Computed values

1. hexagonal Cu3Cr2Ge [#194]: DFT (r2SCAN) (remark: not the ground state) R(589 nm) 57.98 %, RI at 589 nm 2.459, extinction coefficient κ (λ = 589 nm) 3.383, RI at 193 nm 1.431, extinction coefficient κ (λ = 193 nm) 1.821